| compound | symmetry | functional | remark | net magnetization [Bohr magnetons per atom] |
|---|---|---|---|---|
| tetragonal PrTbO2Te | #123 | DFT-r2SCAN | 4f moments left out | 0.00 |
| cubic TiV3Mn4As4 | #215 | DFT-PBE | - | 0.39 |
| orthorhombic S2I2 | #41 | DFT-r2SCAN | - | 0.00 |
| InSCl | R3m | rev-vdW-DF2 | - | 0.00 |
| LiReCo3P12 | R-3 | DFT-r2SCAN | - | 0.00 |
| P2O5 | Fdd2 | r2SCAN+rVV10 | - | 0.00 |
| cubic Mg2TlAl | #225 | DFT-r2SCAN | - | 0.00 |
| tetragonal AgCuI2 | #115 | r2SCAN+D4 | - | 0.00 |